DFT results

We ran GGA-PBEsol on YScAl₂N₄ (Fmmm, no. 69) and found that its ΔEf is -1.46 eV per atom. When Fe-microcline (KFeSi₃O₈) is calculated with PBE+U, the ΔEf is -2.88 eV per atom. When In₅PAs₃Sb (R3m, no. 160) is calculated with SevenNet-l3i5 (machine-learned potential), the ΔEf is -0.19 eV per atom. We ran SevenNet-0 (machine-learned potential) on Ca2ScTaO6 (P4/mmm) and found that its ΔEf is -3.10 eV per atom. We ran GGA-PBE on RuCo₃ (P6̄m2, no. 187) and found that its ΔEf is 0.13 eV per atom. When LaCrSb₃ (Pbcm, no. 57) is calculated with r²SCAN (remark: doubtful: it includes the strain energy of another functional's geometry), the ΔEf is -0.64 eV per atom. When SrEr2NiO5 (P4/mbm) is calculated with PBE+U, the ΔEf is -3.06 eV per atom. We ran GGA-PBE on MnVP2 (P-3m1) (remark: doubtful: it includes the strain energy of another functional's geometry) and found that its ΔEf is -0.64 eV per atom. We ran PET-OMAD-S (machine-learned potential) on PbHfCSn (R3m, no. 160) (remark: doubtful: it includes the strain energy of another functional's geometry) and found that its ΔEf is 0.25 eV per atom. We ran WC on Ca₂PbTiO₆ (I4/m, no. 87) (remark: doubtful: it includes the strain energy of another functional's geometry) and found that its ΔEf is -2.44 eV per atom. We ran r²SCAN on MgCuP (P6̄2m, no. 189) (remark: doubtful: it includes the strain energy of another functional's geometry) and found that its ΔEf is -0.50 eV per atom. We ran PBE+U on MnAs2F12 (I-42d) and found that its ΔEf is -2.56 eV per atom.